| Crystal | Symmetry | System | Method | Result |
|---|---|---|---|---|
| M-type LuTaO4 | C2/c | biaxially strained by -2.4% in the (001) plane, cell otherwise fixed | r²SCAN | energy difference ΔE with respect to the unstrained lattice 17.56 meV atom⁻¹; mean in-plane stress σ_∥ (positive = tensile) -10.56 GPa |
| ordered HfAuIn0.25Ga0.75 | P-43m | - | PBEsol | average volume per atom 20 Å³ per atom |